## Ag2MgSiS4 (I-42m)
HSE06 with spin-orbit coupling where it matters, over all directions results
electron effective mass m*: 0.26 mₑ

## RbTlSiS3 (C2/m)
r2SCAN+rVV10, without spin-orbit coupling, over all directions results
electron effective mass m*: 1.09 mₑ

## InScF6 (R-3)
r2SCAN+rVV10, without spin-orbit coupling, over all directions results
electron effective mass m*: 0.70 mₑ

## hafnium oxysulfide (HfOS) (P2_13)
HSE06 with spin-orbit coupling where it matters, over all directions results
electron effective mass m*: 1.23 mₑ